gaseous RhCp(CNMe), name: (cyclopentadienyl)(methyl isocyanide)rhodium by binary-encounter-Bethe (BEB) theory on Hartree-Fock orbitals with an ωB97M-V threshold (remark: not checked against measurements; Hartree-Fock's electronic state may differ from DFT's; a ground state's spin is unsure) -> total electron-impact ionization cross section at the peak 23.4 Å², electron kinetic energy at the ionisation cross-section peak (E_peak) 75 eV